First-principles data

Within rev-vdW-DF2, CH3OH adsorbate on Ru(10-15) with a preadsorbed chd density of 1.2 nm⁻² (1.69 nm² cell, chd: 1,3-cyclohexadiene) is found to have a shortest interfacial O–Ru bond, adsorbate O to surface Ru of 2.25 Å, a C-H bond length of the adsorbed species of 1.10 Å, a C-O bond length of the adsorbed species of 1.44 Å and an O-H bond length of the adsorbed species of 0.99 Å.